{"compound": "As3BaGe4Mn2", "space_group": "Amm2", "method": "LDA, by a search for non-collinear orders", "net moment μ_net with unconstrained spin directions [μB per formula unit]": 0.00}
{"compound": "GeTi6", "space_group": "Cmcm", "method": "DFT (r2SCAN)", "magnetic moment per atom [Bohr magnetons per atom]": 0.02}
{"compound": "BaCo2N3Nb", "space_group": "P21/c", "method": "hybrid DFT (HSE06)", "calculated direct band gap [eV]": 0.97, "density [g/cm^3]": 6.07}
{"compound": "O4PdRu2", "space_group": "Pmn21", "method": "DFT (r2SCAN)", "cell volume per atom [Å³ per atom]": 11.9}
{"compound": "O3-CoNaO2", "method": "G0W0@HSE06", "minimum direct G0W0 band gap (HSE06 starting point) [eV]": 4.43, "minimum direct gap minus fundamental gap (G0W0 on HSE06) [eV]": 0.14}
{"compound": "Ba3O4", "space_group": "Pnnm", "method": "DFT (r2SCAN)", "magnetic moment per atom [Bohr magnetons per atom]": 0.00}
{"compound": "O5Pt3Rh", "space_group": "Pm", "method": "DFT (r2SCAN)", "ΔHf [eV/atom]": -0.58}
{"compound": "Co4Fe5Si4Ti3", "space_group": "Fm-3m", "method": "DFT (r2SCAN)", "density [g/cm^3]": 7.04, "E_hull (compound itself excluded from the hull) [meV per atom]": 53, "E_coh per atom [eV/atom]": 5.17, "DOS(EF) [per eV per atom]": 0.31}
{"compound": "Re6MnB3", "space_group": "P63mc", "method": "DFT (PBEsol)", "cell volume per atom [Å³ per atom]": 11.4}
{"compound": "BaO4Sc2", "space_group": "Fd-3m", "method": "DFT (PBEsol)", "bulk elastic modulus [GPa]": 130}
{"compound": "In4O5W", "space_group": "P21", "method": "DFT (r2SCAN)", "magnetic moment per atom [Bohr magnetons per atom]": 0.00}
{"compound": "BiSc2Te", "space_group": "P63/mmc", "method": "the RPA on the volume (on r2SCAN's orbitals)", "V0 (RPA) [Å³ per atom]": 26.06}
{"compound": "AlIrMn2", "space_group": "P1", "method": "DFT (r2SCAN)", "magnetic moment per atom [Bohr magnetons per atom]": 0.00}
{"compound": "BaPbSn", "space_group": "P2/m", "method": "r2SCAN+rVV10", "remark": "without spin-orbit coupling", "calculated band gap [eV]": 0.00}
{"compound": "BiMoSbSe5", "space_group": "Pbam", "method": "r2SCAN+rVV10", "cell volume per atom [Å³ per atom]": 25.9}
{"compound": "ORhSe", "space_group": "C2/c", "method": "r2SCAN+rVV10", "density [g/cm^3]": 7.48, "E_hull (compound itself excluded from the hull) [meV per atom]": 89, "E_coh per atom [eV/atom]": 4.47, "DOS(EF) [per eV per atom]": 0.59}
{"compound": "Na2PRb", "space_group": "Fm-3m", "method": "LAK", "ΔHf [eV/atom]": -0.35}
{"compound": "GaCrMoTe4", "space_group": "P3m1", "method": "r2SCAN+rVV10", "cell volume per atom [Å³ per atom]": 27.4}
{"compound": "O4ReTi", "space_group": "I41md", "method": "r2SCAN+U", "largest site-resolved magnetic moment [μ_B]": 1.26, "spontaneous magnetization [T]": 0.00, "magnetic energy difference ΔE = E_other − EFM (lowest-energy other order) [meV per magnetic atom]": -119}
{"compound": "GaO4Ru", "space_group": "P21212", "method": "hybrid DFT (HSE06)", "magnetic moment per atom [Bohr magnetons per atom]": 0.00}
{"compound": "F8TaY", "space_group": "P21/c", "method": "r2SCAN+rVV10", "magnetic moment per atom [Bohr magnetons per atom]": 0.00}
{"compound": "FeO4Ta", "space_group": "P2/c", "method": "r2SCAN+U+rVV10", "density [g/cm^3]": 6.77}
{"compound": "MnTa", "space_group": "I41/amd", "method": "DFT (r2SCAN)", "magnetic moment per atom [Bohr magnetons per atom]": 0.00}
{"compound": "Sb3Te5", "space_group": "P2/c", "method": "r2SCAN+rVV10", "cell volume per atom [Å³ per atom]": 33.2}
{"compound": "Ag2TaNbTe5", "space_group": "Fmmm", "method": "r2SCAN+rVV10", "remark": "the magnetic order is undecided", "magnetic moment per atom [Bohr magnetons per atom]": 0.00}
{"compound": "Au3O6Y", "space_group": "P2/m", "method": "DFT (r2SCAN)", "density [g/cm^3]": 9.03, "E_hull (compound itself excluded from the hull) [meV per atom]": 47, "E_coh per atom [eV/atom]": 4.21}
{"compound": "F6OSiTi", "space_group": "P21", "method": "r2SCAN+rVV10", "cell volume per atom [Å³ per atom]": 12.4}
{"compound": "BiFe", "space_group": "P-1", "method": "r2SCAN+rVV10", "density [g/cm^3]": 9.27, "E_hull (compound itself excluded from the hull) [meV per atom]": 66, "E_coh per atom [eV/atom]": 3.67, "DOS(EF) [per eV per atom]": 0.43}
{"compound": "LaSc2N3", "space_group": "P3", "method": "DFT (r2SCAN)", "density [g/cm^3]": 5.34, "E_hull (compound itself excluded from the hull) [meV per atom]": 86, "E_coh per atom [eV/atom]": 6.27}
{"compound": "Be2Cd3O5", "space_group": "Cmcm", "method": "DFT (r2SCAN)", "cell volume per atom [Å³ per atom]": 12.1}
{"compound": "GaSiTi2", "space_group": "P4/mmm", "method": "DFT (r2SCAN)", "magnetic moment per atom [Bohr magnetons per atom]": 0.00}
{"compound": "O5VZn3", "space_group": "Cmcm", "method": "r2SCAN+U", "remark": "the magnetic order is undecided", "largest site-resolved magnetic moment [μ_B]": 1.32, "spontaneous magnetization [T]": 0.17, "unsigned degree of spin polarisation at EF [%]": 47, "magnetic energy difference ΔE = E_other − EFM (lowest-energy other order) [meV per magnetic atom]": 0.0}